Simulation summary

Crystal & Symmetry & System & Functional & Remark & ⁶⁷Zn Fermi contact parameter a [MHz] & ⁶⁷Zn dipolar hyperfine coupling T (A∥ = a$_{iso}$ + 2T) [MHz] \\
\hline
wurtzite ZnO & P63mc & Li on Zn's site next to Na on Zn's site, charge -1, spin 1/2, about C1 symmetry, nucleus: Zn with 4 O at 1.95 to 1.99 Å, 1.99 Å from the atom with the most spin & DD-PBE0 on HSE06 geometries & the isotropic part lacks core polarization & -19.0 & -1.91 \\